V-doped 2H-MoS2 (P63/mmc, 12.5% of Mo sites substituted, 2.3×10²¹ cm⁻³), bulk layered crystal, periodic array of neutral dopants, at the undoped r2SCAN+rVV10 lattice, no spin-orbit coupling | HSE06 on r2SCAN+rVV10 geometries (remark: not checked against measurements; the band is ill-defined at some k-points) | band velocity at EF normalised to the undoped value after correction for band folding by the dopant array 1.02 | retained spectral weight (unfolded band, Fermi surface) 77 % | site-projected band weight on V (Fermi surface) 5.2 % | percentage contribution of the replaced atom to the undoped band at the Fermi level 7.7 %
MoSi2 [I4/mmm], C11b structure, in tension along [110], other stresses relaxed | DFT (r2SCAN) (remark: this method missed its lab check; in r2SCAN an instability sets in before the peak) | theoretical tensile strength, taken at the first true-stress peak 40.4 GPa | normalised ideal strength σid/E 0.090
one ruthenium atom on a suspended hexagonal BN single layer with one nitrogen monovacancy | r2SCAN+rVV10 (remark: this method missed its lab check) | E_bind at the most favourable binding site, free-atom reference, positive when bound 6.19 eV | transition-state energy for penetration relative to the free atom -2.21 eV | energy at the most stable site relative to bulk Ru 0.48 eV | relative energy of the pass-through transition state (zero: Ru atom in its bulk) 4.46 eV | most favorable site energy, adatom on the perfect sheet as reference -5.30 eV | energy at the top of the pass-through path measured from the adatom state on the pristine monolayer -1.33 eV
substitutional N at the O site in amorphous InGaZnO4, at an O site originally bonded to Ga at 1.92 Å, Zn at 1.94 Å, Zn at 1.99 Å, Zn at 2.06 Å, Fermi level at the conduction band minimum, against ½N2 and ½O2 | HISS (remark: a learned potential made the glass; not checked against measurements, and a related check on crystals missed; one site in one model) | E^f (q = +1) 6.54 eV | E^f (q = -1) 3.33 eV